{"compound": "product complex (PC) of CH3CH2SH(g) + Si(OCH3)(OSiH3)3(g) → Si(OH)(OSiH3)3(g) + CH3CH2SCH3(g)", "system": "singlet; second reactant: a molecular model of a methoxy group; surface modeled: silica", "method": "ωB97X-D3(BJ)", "entropy relative to the separated reactants at 298 K and 1 bar [J/(mol K)]": -186.5, "overall charge on the first reactant's atoms by Hirshfeld (stockholder) partitioning [e]": 0.21}
{"compound": "Ru(0001), with a quarter layer of O in hcp hollows (2×2)", "system": "O atom (in O2Ru; bonded to Ru) of reacted RuO4 (split into O2Ru (on Ru) and 2 × O (on Ru)), coverage 0.99 per nm²", "method": "r²SCAN+rVV10", "remark": "other products may be lower", "O–Ru bond length [Å]": 1.66, "vertical offset Δz from the highest non-H atom of the pre-adsorption surface [Å]": 2.2}
{"compound": "amorphous SiO2 surface with an OH density of 4.1 nm⁻²", "system": "reaction O-H* + ZrCp(NMe2)3 → O-Zr(C5H5)(NMe2)2* + HNMe2 (with further changes of bonds; ZrCp(NMe2)3 = (cyclopentadienyl)tris(dimethylamido)zirconium), in-plane cell area 1.45 nm², pressure of the gas 10 Pa", "method": "transition-state theory on rev-vdW-DF2//r²SCAN+rVV10", "remark": "this method missed its lab check on sticking probabilities; an upper limit; no saddle was found; one patch of a glass that a learned potential made; other bonds change too; the slab has a lower form", "log10 of net reaction events per site per second at 150 °C, disregarding competing reactions": 4.2, "log10 of net reaction events per site per second at 250 °C, disregarding competing reactions": 4.1, "log10 of net reaction events per site per second at 350 °C, disregarding competing reactions": 4.1, "log10 of net reaction events per site per second at 450 °C, disregarding competing reactions": 4.1}
{"compound": "Rh", "space_group": "Fm-3m", "system": "B step (close-packed, with a triangular microfacet) on the (111) surface, unreconstructed, one layer high, from the vicinal (775) surface with terraces 14.6 Å wide", "method": "RPBE on rescaled PBEsol geometries", "remark": "the same calculation in r2SCAN+rVV10 missed its lab check", "formation energy per step-edge period [meV]": 401, "ledge energy per unit length [meV/Å]": 147.5}
{"compound": "isolated Zn atom on a suspended pristine 1H-MoSe2 monolayer", "method": "rev-vdW-DF2 on r²SCAN+rVV10 geometries", "remark": "not checked against measurements", "trans-sheet penetration energy barrier measured from the as-landed position [eV]": 3.78}
{"compound": "hydrogenated amorphous carbon (a-C:H) with 36% H (modelled as C96H54)", "system": "reaction C=C + H2O → C(OH)-CH of one molecule with one C=C bond, at one 1.34 Å bond picked as typical, with the attacked C bonded to 1 H and 2 C, and the double bond's other C to 3 C at angles of 117° and 126° to the bond", "method": "transition-state theory on r²SCAN+rVV10", "remark": "not checked against measurements; the glass is a bond-switching model; may be several orders of magnitude too high; no tunnelling or back reaction", "log10(k/s⁻¹) at 25 °C, with the molecule already next to the bond": -25.2, "log10(r/s⁻¹) for the per-bond rate r at 25 °C and an equilibrium gas pressure of 1 bar": -38.3}
{"compound": "HZO", "space_group": "Pc", "system": "Al-for-Hf substitution neighboring a C-for-O substitution, polar orthorhombic phase, Hf and Zr in alternate (001) planes, charge +3, on the O site with 2 Hf at 2.04 to 2.13 Å and 1 Zr at 2.17 Å, atom: C with 2 O at 1.29 to 1.31 Å and 1 Al at 1.96 Å, part of the defect", "method": "HSE06 ΔSCF on r²SCAN geometries", "remark": "such values missed their lab check", "C 1s core-level binding energy shift relative to substitutional C on the O site in charge state -2 [eV]": 8.98}
{"compound": "amorphous Ta2O5 surface with an OH density of 4.7 nm⁻²", "system": "reaction O-H* + Hf(NMe2)4 → O-Hf(NMe2)3* + HNMe2 (Hf(NMe2)4 = tetrakis(dimethylamido)hafnium) at a full inhibitor layer of acetylacetone (enol) (bound by Hacac + OH* → C5H7O2* + H2O; 3.1 per nm²), less one molecule per cell,, 1.27 nm² of surface per supercell", "method": "HSE06-D3(BJ)//r²SCAN+rVV10", "remark": "not checked against measurements; one patch of a glass that a learned potential made; other bonds change too; the slab has a lower form", "transition-state energy relative to the separated reactants [eV]": -2.17, "reaction energy before product desorption, relative to the separated reactants [eV]": -2.68, "reaction energy from the separated reactants to the separated products [eV]": -1.98}
{"compound": "the Si vacancy on Hf/Si-terminated CuAl2-type Hf2Si(101)", "system": "ideal cut, lowest-energy termination", "method": "r2SCAN", "remark": "this method missed its lab check on pure metals' adatoms; uses lower magnetic states in which it wasn't relaxed; this ideal face wouldn't be stable in equilibrium", "barrier height for migration along the [-1-11] direction [eV]": 2.31, "activation energy for diffusion along [-1-11] (formation + migration), stoichiometric crystal at 300 °C [eV]": 3.89, "migration energy barrier transverse to [-1-11] [eV]": 2.95, "diffusion activation energy Q = E_f + E_m across [-1-11], stoichiometric crystal at 300 °C [eV]": 4.52}
{"compound": "amorphous HfO2 surface with an OH density of 6.7 nm⁻²", "system": "reaction PH3 → PH2* + H* (with the H going to the surface's O), 1.19 nm² of surface per supercell", "method": "HSE06-D3(BJ)//r²SCAN+rVV10", "remark": "r2SCAN+rVV10 missed its lab check on barriers; one patch of a glass that a learned potential made; other bonds change too", "E_a from the adsorbed state [eV]": 0.86, "transition-state energy relative to the separated reactants [eV]": 0.16}
{"compound": "amorphous gallium-zinc oxide (1:2 Ga:Zn)", "system": "Ga atom (bonded to 4 O; 3.17 Å from the defect) at interstitial H (charge +1; as a hydroxyl; nearest metals Ga at 2.4 Å, Zn at 2.4 Å, Zn at 2.4 Å, Zn at 2.7 Å and Zn at 2.9 Å)", "method": "HSE06 on r²SCAN geometries", "remark": "such values missed their lab check; a learned potential made the glass; includes a lasting rearrangement of the glass", "⁷¹Ga quadrupole coupling C_Q (eQV_zz/h) [MHz]": 26.4}
{"compound": "sulfur solute at the Σ5 (210)[001] coincidence-site-lattice symmetric tilt boundary in bcc molybdenum", "system": "solute at the Mo site with the most free volume, 1 atom per 0.89 nm²", "method": "r2SCAN", "remark": "this method missed its lab check", "solute segregation energy, referenced to a substitutional site in bulk Mo (negative values favour segregation) [eV]": -0.79}
{"compound": "silicon", "system": "substitutional B neighboring substitutional Pt, q = -1, point group Cs", "method": "HSE06 at r²SCAN's lattice", "minimum B-Si bond distance at the defect in the 64-site cell with one k-point [Å]": 2.000}
{"compound": "β-silicon nitride", "system": "Pt-for-Si substitution, spin state with total moment 0 μB for defect charge 0 and 1 μB for defect charge -1", "method": "HSE06 + one-dimensional multiphonon theory", "remark": "other routes probably dominate; depends on where the coupling is taken; such values missed their lab check badly, and real capture can be far faster", "hole trapping cross-section at 300 K, direct multiphonon mechanism, trap charge -1 before capture [cm²]": 1.6e-17, "hole trapping cross-section at 150 K, direct multiphonon mechanism, trap charge -1 before capture [cm²]": 1.7e-17, "hole trapping cross-section at 450 K, direct multiphonon mechanism, trap charge -1 before capture [cm²]": 2.3e-17, "C_p (300 K, direct multiphonon capture, defect charge q = -1 before capture) [cm³/s]": 1.9e-10, "activation energy of the hole capture cross section near 300 K for charge state -1 [eV]": 0.01}
{"compound": "aluminum nitride", "space_group": "P63mc", "system": "Al-site Zn at an IDB* on the (10-10) plane, net charge -1 e", "method": "r2SCAN", "QTAIM charge of Zn in the site adjacent to the fault plane [e]": 1.09, "shortest interatomic distance from Zn at the site adjacent to the fault plane (closest site) [Å]": 1.979, "Bader charge of Zn far from the fault [e]": 1.10, "shortest interatomic distance to Zn at a site far from the fault [Å]": 2.012}
{"compound": "gas-phase reaction B(iPr)3 → B(iPr)2 + iPr", "method": "PBE0-D3(BJ)", "length of the B-C bond to the dissociating ligand before dissociation [Å]": 1.580, "total bond order to the leaving ligand (Wiberg-Mayer analysis)": 0.97, "relaxed stretching force constant of the bond being broken [N/m]": 348, "Σq_Bader over the atoms of the leaving ligand, reactant state [e]": -0.65, "electronic dissociation energy to unrelaxed fragments [kJ/mol]": 450}
{"compound": "hydroxylated α-Al2O3(0001) surface with 15.3 bridging OH groups per nm²", "system": "band of the bend of OH bonded to two Al (the 2nd highest in wavenumber of 3 such; 2 modes per cell) at the reacting site before the step O-H* + SiMe3(NMe2) → O-SiMe3* + HNMe2, computational cell 1.4 nm² in area", "method": "PBEsol", "remark": "not checked against measurements; less sure, as it couples to atoms that were held; rough, from few k-points", "sum of the two in-plane components of the infrared intensity per cell [km/mol]": 320}
{"compound": "otherwise H-covered Al0.25Ga0.75N(0001)", "system": "reaction NH3(g) + CH3* → NH2* + CH4(g) (exchange with a surface group; the molecule's H atom bonds to the surface group's C atom, and the rest of the molecule stays on the surface) at a surface Ga atom, H on three top atoms in four, a neighbouring Ga bears H, 1.04 nm² cell", "method": "rev-vdW-DF2//r²SCAN+rVV10", "remark": "not checked against measurements; one random arrangement of the alloy", "activation barrier from the adsorbed state [eV]": 1.51, "transition-state energy relative to the separated reactants [eV]": -0.33, "reverse barrier height with respect to the products in their adsorbed state [eV]": 0.21}
{"compound": "the gas-phase dissociation IrOBr⁻ → IrO⁻ + Br", "method": "ωB97M-V//ωB97X-D3(BJ)", "remark": "not checked against measurements; a ground state's spin is unsure", "energy of dissociation at 0 K [eV]": 4.15}
{"compound": "gaseous VCl", "system": "name: vanadium monochloride", "method": "ωB97X-D3(BJ)", "V Hirshfeld charge [e]": 0.33, "Cl Hirshfeld charge [e]": -0.33, "V Hirshfeld spin population": 3.91, "Cl Hirshfeld spin population": 0.09}
{"compound": "RbCu4Se3", "space_group": "P4/mmm", "system": "r2SCAN structure", "method": "r²SCAN with spin–orbit coupling", "ρ₀λ product along a (constant mean free path approximation) [×10⁻¹⁶ Ω m²]": 24.4, "c-axis ρ₀λ figure of merit in the constant-mean-free-path approximation [×10⁻¹⁶ Ω m²]": 140, "resistivity-mean free path product ρλ in the constant-λ approximation (from the orientationally averaged conductivity) [×10⁻¹⁶ Ω m²]": 33.6}
{"compound": "TiAl", "space_group": "P4/mmm", "system": "free-standing 0.45 nm diameter [001] nanowire, indices of the four-atom cell, 4 atoms per repeat, as Al2Ti2", "method": "r2SCAN", "remark": "magnetic here, unlike the bulk, perhaps spuriously", "average bond length change upon relaxation from the ideal cut [%]": -6.2, "maximum internuclear distance across the wire [Å]": 2.6}
{"compound": "amorphous In-Ga-Zn oxide (In:Ga:Zn = 1:1:2)", "system": "In atom (bonded to 5 O; to 6 O without the defect; 3.81 Å from the defect) at interstitial H (charge -1; as H on metal; nearest metals Zn at 1.7 Å, In at 1.9 Å, Zn at 2.7 Å, Ga at 2.9 Å and Zn at 3.4 Å)", "method": "HSE06 on r²SCAN geometries", "remark": "such values missed their lab check, which had only other elements; a learned potential made the glass; usually not the lowest form at this charge; includes a lasting rearrangement of the glass", "indium-115 quadrupolar coupling C_Q [MHz]": -328}
{"compound": "InGaZnO4 (amorphous, low density, 5.53 g/cm³)", "system": "O atom (of a hydroxyl; neighbours Ga at 1.91 Å (which has 4 O), Zn at 2.01 Å (4 O), In at 2.41 Å (6 O); H at 0.996 Å; 1.0 Å from the defect) at interstitial H (charge +1; as a hydroxyl; nearest metals Zn at 2.4 Å, Ga at 2.5 Å, Ga at 2.5 Å, In at 2.6 Å and In at 3.0 Å)", "method": "r²SCAN with a full core hole", "remark": "such values missed their lab check; a learned potential made the glass", "O K-edge XAS onset shift vs. the same atom in the defect-free structure [eV]": 1.90, "defect-induced shift of the same atom's O K-edge absorption centroid [eV]": 1.14}
{"compound": "Co(CH3C(O)CHC(CH2)O)(acac) adsorbed on Si-terminated CoSi2(111)", "system": "acac: acetylacetonate", "method": "r²SCAN+rVV10//rev-vdW-DF2", "remark": "the same calculation in rev-vdW-DF2 missed its lab check", "ΔE_form (ref. Co(s), CH4(g), H2O(g), H2(g)) [eV]": 10.50}
{"compound": "pseudomorphic Zn on TiN(111), θ_O = 1 ML on the sites of the next N plane", "method": "RPBE", "remark": "the same calculation in r2SCAN+rVV10 missed its lab check on wetting; an idealized termination", "energy per atom to add ML 1, referenced to strain-free bulk metal (negative if wetting) [eV]": 0.29, "incremental formation energy per atom of layer 2 vs. unstrained bulk metal [eV]": 0.13, "incremental formation energy per atom of layer 3 vs. unstrained bulk metal [eV]": 0.08, "change in surface energy on adding the first monolayer, relative to the bulk metal [J m-2]": 0.60, "E_b(1 ML) = (E_slab + N E_atom − E_ML/slab)/N [eV]": 0.45}
{"compound": "single rhodium adatom at an A-type step, with its square microfacet, on Ir(111)", "method": "r²SCAN+rVV10", "remark": "this method missed its lab check on metal adatoms", "adatom adsorption energy at the lower step edge, referenced to the isolated atom (negative if bound) [eV]": -5.982}
{"compound": "TS of the ligand exchange HfCl4(g) + Al(C2H5)3(g) → Hf(C2H5)Cl3(g) + Al(C2H5)2Cl(g)", "system": "2-step reaction in the singlet state, step 2", "method": "ωB97X-D3(BJ)", "r_Al–Cl (bond formed during the reaction) [Å]": 2.18, "bond order (Mayer) of the Al–Cl bond formed on going from reactants to products": 0.86}
{"compound": "a-InGaZnO (In:Ga:Zn = 1:2:1)", "system": "O atom (bonded to 1 In, 1 Ga and 1 Zn; 3.04 Å from the defect) at an O vacancy (charge +2; the missing O was bonded to 1 Ga and 3 Zn; nearest metals Zn at 2.2 Å, Zn at 2.4 Å, Ga at 2.7 Å, Zn at 2.9 Å and In at 3.5 Å)", "method": "r2SCAN", "remark": "such values missed their lab check; a learned potential made the glass", "¹⁷O NMR quadrupolar coupling parameter C_Q [MHz]": 4.68, "asymmetry parameter of the nuclear quadrupole interaction": 0.17}
{"compound": "gaseous SnMe(CF3)", "system": "name: methyl(trifluoromethyl)tin", "method": "ωB97M-V//ωB97X-D3(BJ)", "remark": "not checked against measurements", "first vertical ionization energy [eV]": 8.97, "adiabatic ionization energy [eV]": 8.56, "vertical EA [eV]": 1.33, "adiabatic electron affinity EA_ad [eV]": 1.47, "vertical electron detachment energy of the anion [eV]": 1.53}
{"compound": "the reaction C2H6* → C2H5* + H* on Co/Si-terminated CoSi(100)", "method": "harmonic transition-state theory on rev-vdW-DF2", "remark": "this method missed its lab check on barriers", "base-10 logarithm of the forward reaction rate constant in s⁻¹ at 200 °C": 5.7, "base-10 logarithm of the forward reaction rate constant in s⁻¹ at 300 °C": 6.8, "base-10 logarithm of the forward reaction rate constant in s⁻¹ at 400 °C": 7.6, "lg(k_rev/s⁻¹) at 300 °C, site-normalised, unit coverages": 8.9, "log10 of the reactive sticking probability at 300 °C": -4.8}
{"compound": "amorphous indium-gallium oxide (3:1 In:Ga)", "system": "Ga atom (neighbours O at 1.81, 1.88 and 1.89 Å; nearest metal Ga at 3.29 Å; 1.84 Å from the defect) with the most spin in its sphere at an O vacancy (charge +1; the missing O was bonded to 2 In and 2 Ga; nearest metals Ga at 1.8 Å, Ga at 2.2 Å, In at 2.5 Å, In at 2.6 Å and In at 3.6 Å)", "method": "HSE06 on r²SCAN geometries", "remark": "not checked against measurements; a learned potential made the glass; it may ionize in a larger cell; this method's Ga and In couplings were 30 to 70% too small in two measured radicals; the isotropic part lacks core polarization; this form is never the stable one in HSE06", "isotropic average Tr(A)/3 of the ⁶⁹Ga hyperfine tensor [MHz]": 2331, "smallest-magnitude principal value of the ⁶⁹Ga hyperfine tensor [MHz]": 2259, "intermediate-magnitude principal value of the ⁶⁹Ga hyperfine tensor [MHz]": 2261, "largest-magnitude principal component of the gallium-69 hyperfine interaction [MHz]": 2472}